First-principles data

DFT (r2SCAN) gives PrC6N9 (Cmcm, no. 63) a hole eff. mass (c direction) of 6.2 m_0 and a hole effective mass along a of 7.8 m_0.
r2SCAN+rVV10 predicts that C12H10N4 (P2_1/c, no. 14) has a m* of holes at 3° from the a-axis of 12 m_0, an effective mass of holes in the b direction of 18 m_0 and a hole effective mass at 3° from the normal to the ab plane of 28 m_0.
DFT (r2SCAN) gives Ca2ZnSnF8 (P2/m) a m* of holes at 9° from the a-axis of 1.5 m_0 and a hole effective mass at 9° from the normal to the ab plane of 2.6 m_0.
DFT (r2SCAN) predicts that Na3SbO4 (P2/c, no. 13) has a hole effective mass along [101] of 2.7 m_0 and an effective mass of holes in the b direction of 31 m_0.